amorphous In-Zn mixed oxide with a molar In-to-Zn ratio of 2:1, O atom (bonded to 3 In and 1 Zn; to 3 In without the defect; 1.71 Å from the defect) at interstitial H (charge +1; as a hydroxyl; nearest metals Zn at 2.3 Å, Zn at 2.4 Å, In at 2.7 Å, Zn at 2.9 Å and In at 2.9 Å) | HSE06 on r2SCAN geometries (remark: such values missed their lab check; a learned potential made the glass) | quadrupole coupling C_Q of ¹⁷O: -1.41 MHz